| Formula | Space group | System | Method | Result |
|---|---|---|---|---|
| Ca2LaCu4Ga2 | C2/m | neutral Ca vacancy, 27-atom cell | HSE06 hybrid DFT | near-Fermi-level density of states (DOS, window half-width ≈ 0.4 eV) 0.426 states/eV per atom |
| MoReSe4 | Pmmn, no. 59 | - | HISS | near-Fermi-level density of states (DOS, window half-width ≈ 0.4 eV) 0.317 states/eV per atom |
| HfN5Ti2Zr2 | I4mm, no. 107 | - | OFR2 | near-Fermi-level density of states (DOS, window half-width ≈ 0.4 eV) 0.409 states/eV per atom |
| CuO6SrTe | P312, no. 149 | neutral missing O atom (VO), calculated in a cell of 27 atoms | GGA-PBEsol | near-Fermi-level density of states (DOS, window half-width ≈ 0.4 eV) 0.260 states/eV per atom; spin polarisation of the electronic states near the Fermi level 31.43 %; total magnetization of the cell 3 μ_B; highest spin moment of any atom 0.816 μ_B |
| Ge3Ir6SiY | P-6m2, no. 187 | neutral missing Ir atom (VIr) (12-fold site), calculated in a cell of 33 atoms | DFT-LDA | near-Fermi-level density of states (DOS, window half-width ≈ 0.4 eV) 0.377 states/eV per atom |
| C5Hf2NbTa2 | I4/mmm, no. 139 | - | r2SCAN meta-GGA | near-Fermi-level density of states (DOS, window half-width ≈ 0.4 eV) 0.279 states/eV per atom |
| Cu3SbS4 | Pmn21 | Pb substituting for Sb, 1 in 4 | GGA-PBEsol | near-Fermi-level density of states (DOS, window half-width ≈ 0.4 eV) 0.373 states/eV per atom |
| GeRh6Sn2Ti3 | Immm, no. 71 | - | optB88-vdW | near-Fermi-level density of states (DOS, window half-width ≈ 0.4 eV) 0.572 states/eV per atom |